α-quartz SiO2 [P3221] | HSE06@PBE | computed energy band gap: 7.80 eV; vs experiment: band gap = 9.0 eV (quartz, approximate)